Simulation summary

Q: What does B2GP-PLYP-D3(BJ)//ωB97X-D3(BJ) give for gaseous Cr(CO)4(OH2) (name: aquatetracarbonylchromium) (remark: not checked against measurements; the double hybrid and the other functionals disagree; spin-contaminated; an electronic state is unsure)?
A: The vertical electron affinity is -0.34 eV.

Task: estimate the ωB97M-V//ωB97X-D3(BJ) result for gaseous NiF(iPr-amd) (name: (N,N'-diisopropylacetamidinato)fluoronickel) (remark: not checked against measurements; the double hybrid and the other functionals disagree).
Answer: vertical electron affinity 0.84 eV

Task: estimate the CCSD(T)//ωB97X-D3(BJ) result for gaseous TiF2(NMe2) (name: (dimethylamido)difluorotitanium) (remark: not checked against measurements; this method's vertical and adiabatic electronic energies are in an impossible order, so at least one is poor).
Answer: vertical electron affinity 0.45 eV